Calculated properties

According to PBEsol, KBiF6 (space group P42/mcm) has an elastic constant C11 of 27.46 GPa, an elastic constant C12 of 18.16 GPa, an elastic constant C13 of 14.18 GPa, an elastic constant C33 of 21.23 GPa and an elastic constant C44 of -0.11 GPa.
According to PET-MAD-S 1.6 (machine-learned potential), cubic Lu$_{6}$AuHg (space group No. 200) has an elastic constant C11 of 135.9 GPa, an elastic constant C12 of 50.41 GPa and an elastic constant C44 of -46.45 GPa.
According to PBEsol, cubic Au$_{3}$Ga (space group No. 221) (remark: doubtful) has an elastic constant C11 of 159.8 GPa, a transverse speed of sound in a polycrystal of 0.851 km/s and an elastic Debye temperature of 113.1 K.
At the EAM (force field) level, rhombohedral Pt$_{3}$Cu$_{3}$Al$_{2}$ (space group No. 166) (remark: doubtful: it relaxed to a cell whose proportions differ from the given one's by over 8%) shows an elastic constant C11 of 150.2 GPa, an elastic constant C12 of 108.6 GPa, an elastic constant C13 of 72.66 GPa, an elastic constant C33 of 180.9 GPa and an elastic constant C44 of 1.24 GPa.
At the SevenNet-0 (machine-learned potential) level, Au3Pd2Cu2Al2 (space group P3m1) shows an elastic constant C11 of 172.0 GPa, an elastic constant C12 of 150.9 GPa, an elastic constant C13 of 115.9 GPa, an elastic constant C33 of 170.0 GPa and an elastic constant C44 of -28.11 GPa.
At the MACE-MPA-0 (machine-learned potential) level, cubic CoNi (space group No. 221) (remark: doubtful: the cell is unstable against strain in DFT) shows an elastic constant C11 of 165.6 GPa, an elastic constant C12 of 226.0 GPa and an elastic constant C44 of 158.7 GPa.
According to MACE-MPA-0 (machine-learned potential), trigonal SnZn$_{2}$S$_{3}$ (space group No. 156) has an elastic constant C11 of 68.09 GPa, an elastic constant C12 of 44.95 GPa, an elastic constant C13 of 23.52 GPa, an elastic constant C33 of 100.9 GPa and an elastic constant C44 of -43.95 GPa.
According to r2SCAN, trigonal SnO$_{2}$ (space group No. 154) has an elastic constant C11 of 16.61 GPa, an elastic constant C12 of 13.39 GPa, an elastic constant C13 of 8.03 GPa, an elastic constant C33 of 46.02 GPa and an elastic constant C44 of 2.00 GPa.
At the PET-MAD-S 1.6 (machine-learned potential) level, cubic BaBF$_{4}$I (space group No. 216) (remark: doubtful: the cell is unstable against strain in DFT) shows an elastic constant C11 of 15.98 GPa, an elastic constant C12 of 36.02 GPa and an elastic constant C44 of -29.07 GPa.
According to PBE, cubic AgVO$_{3}$ (space group No. 227) (on the lattice of AgSbO3) has an elastic constant C11 of 74.70 GPa, an elastic constant C12 of 76.89 GPa and an elastic constant C44 of 5.26 GPa.
According to PET-OMAD-S (machine-learned potential), cubic NbCu (space group No. 221) has an elastic constant C11 of 120.3 GPa, an elastic constant C12 of 194.0 GPa and an elastic constant C44 of 53.56 GPa.
According to MACE-MPA-0 (machine-learned potential), MgCrO4 (space group I41/amd) (remark: doubtful: the cell is unstable against strain in DFT) has an elastic constant C11 of 128.0 GPa, an elastic constant C12 of 63.98 GPa, an elastic constant C13 of 74.19 GPa, an elastic constant C33 of 163.9 GPa and an elastic constant C44 of -55.82 GPa.